{"formula": "BaPbHf2O6", "sg": "P4/mmm", "xc": "PBE", "formation energy per atom [eV atom⁻¹]": -2.97}
{"formula": "PtPb4C4Sn", "sg": "P3m1", "xc": "r2SCAN+rVV10", "near-Fermi-level density of states (DOS, window half-width ≈ 0.2 eV) [states/eV per atom]": 0.458}